Q: What does DD-RSH-CAM give for the point defect Bi(In) in ordered In0.25Al0.75P (#215) (chemically ordered alloy)?
A: The emission width at 300 K (hole capture at charge 0) is 0.24 eV.